Computed values

Calculations on YNi2B2C (space group I4/mmm) (-1% biaxial strain in the (001) plane) with PBEsol yield an a-axis lattice constant of 3.467 Å, a lattice constant c of 10.43 Å, a density of 6.353 g/cm3, a mean NN distance of 1.842 Å, a shortest C–neighbor distance in the first coordination shell of 1.493 Å and a distance from carbon to the furthest atom in its first coordination sphere of 1.493 Å. In experiments on unstrained YNi2B2C (I4/mmm), a = 3.526 Å (298 K).
With PBEsol, we obtain for trigonal ordered Mg$_{0.5}$Zn$_{0.5}$O (space group P3m1) (biaxially strained by -2% in the (0001) plane) a strain perpendicular to the (0001) plane of 2.186 %.